| crystal | symmetry | system | method | result |
|---|---|---|---|---|
| FeCoPd₂ | I4/mmm | (100) surface, 7.5 Å slab | DFT (LDA) | vacuum work function 4.8 eV |
| CaSO4 | P6422 | Y substituting for Ca, 1 in 6 | r2SCAN+rVV10 | net spin magnetization integrated over the cell 1 μ_B; maximum atom-resolved spin moment 0.338 μ_B |